Simulation summary

1. the reaction MoH2Cp2* → MoHCp2* + H* on Mo(321) precovered with 10.8 H per nm², 1.67 nm² cell: harmonic transition-state theory on optB88-vdW//rev-vdW-DF2 (remark: the same calculation in rev-vdW-DF2 missed its lab check on clean surfaces' barriers; may be too fast, as any rise to the separated fragments isn't counted) log10 of the reaction probability per collision from the gas (300 °C, if the layer doesn't block it) 0.0
2. *Ir(CH$_{2}$CHCH$_{2}$)$_{3}$ → *Ir(CH$_{2}$CHCH$_{2}$)$_{2}$(CH$_{2}$CCH$_{2}$) + *H on CO*-precovered Ir(111), 5.6 CO* nm⁻², slab cell with a surface area of 1.61 nm²: harmonic transition-state theory on rev-vdW-DF2 (remark: this method missed its lab check on clean surfaces' barriers; the barrier may be too low, as DFT didn't follow the whole path; any barrier to entering the layer is left out; may be too fast, as any rise to the separated fragments isn't counted) log10 of the reaction probability per collision from the gas (300 °C, if the layer doesn't block it) 0.0